First-principles data

We ran r2SCAN meta-GGA on Hf15AuC8N8 [P1] and found that its formation energy is -1.37 eV atom⁻¹.

When the (31-1) surface plane of Ta2Cr2C3 [C2/m, no. 12] is calculated with r2SCAN meta-GGA (remark: on (31−1), O next to Ta, H to Cr and Ta), the r2SCAN H2O* dissociation barrier is 0.63 eV, the final-state energy for H2O dissociation onto adjacent sites (r2SCAN) is -1.65 eV and the r2SCAN TS energy for H2O dissociation relative to the gas-phase molecule and clean surface is -0.23 eV.

When AgGeAsSe [R3m] is calculated with r2SCAN meta-GGA, the total magnetic moment per atom is 0.00 μB/atom.

We ran r2SCAN+rVV10 on Na2CN2 [C2/m, no. 12] and found that its average volume per atom is 12.6 Å³ per atom.